DFT results

Crystal & Symmetry & System & Functional & Remark & Result \\
\hline
CdNa₂GeS₄ & I4̄, #82 & - & HSE06 hybrid DFT & doubtful & directionally averaged hole effective mass (harmonic mean) 1.312 m_0 \\
PdYSi₂ & R3̄m, #166 & - & r2SCAN meta-GGA & - & mass density 5.770 g/cm3; mean nearest-neighbour distance 2.583 Å; unit-cell edge length a 4.068 Å; length of lattice vector c 15.15 Å; average Si-site bond length (3 nearest neighbors) 2.459 Å \\
RhZnScO₄ & Imma, #74 & +1.5% biaxial strain in the (100) plane, other dimensions held & r2SCAN meta-GGA & - & min. optical phonon freq. at Γ (imag. as negative) 120.4 cm^-1 \\
InZnTi₄N₂ & P6̄m2, #187 & - & r2SCAN meta-GGA & - & min. optical phonon freq. at Γ (imag. as negative) 78.59 cm^-1 \\
Li4CuNF2 & Immm & - & PET-MAD-S 1.6 (machine-learned potential) & - & E_f -1.62 eV per atom \\
CoSc₂ & I4/mcm, #140 & - & HSE12s & - & computed energy band gap 0.00 eV \\
Pt₅W & P6̄2m, #189 & at 3 GPa & DFT-LDA & - & DOS within ~0.2 eV of E_F 1.044 states/eV per atom \\
HfPdIn & Cmcm & - & MS0 & - & DOS within ~0.2 eV of E_F 0.554 states/eV per atom \\